Crystal  Space group  Theory  Quadrupole coupling size (Co) [MHz]  Highest NQR line (Co) [MHz]
CuCoIrS₄  #74  r2SCAN meta-GGA  34.8  7.39